compound & symmetry & case & theory & VBM depth below vacuum [eV] \\
\hline
Ag$_{2}$CaF$_{8}$Ge & Cmmm & (010) facet, 11.4 Å film & PBEsol+D3 & 6.33 \\
AuI$_{4}$K$_{5}$ & I4/mmm & (110) facet, 13.9 Å film & LDA & 5.39 \\